{"formula": "CePO4", "sg": "P6222", "xc": "r2SCAN+U", "shortest P–O bond length [angstrom]": 1.54, "shortest Ce–O bond length [angstrom]": 2.44}
{"formula": "C4H12AgNS5", "sg": "Cc", "xc": "r2SCAN+rVV10", "shortest C–H bond length [angstrom]": 1.09, "shortest C–N bond length [angstrom]": 1.49, "shortest S–S distance [angstrom]": 2.05, "shortest Ag–S bond length [angstrom]": 2.52}
{"formula": "NaVO(AsO4)", "sg": "P21/c", "xc": "r2SCAN+U", "shortest V–O bond length [angstrom]": 1.65, "shortest As–O bond length [angstrom]": 1.69, "shortest Na–O bond length [angstrom]": 2.34}
{"formula": "Zn2InSbO6", "sg": "C2/c, no. 15", "xc": "DFT (r2SCAN)", "shortest Zn–O bond length [angstrom]": 1.91, "shortest Sb–O bond length [angstrom]": 1.96, "shortest In–O bond length [angstrom]": 2.07}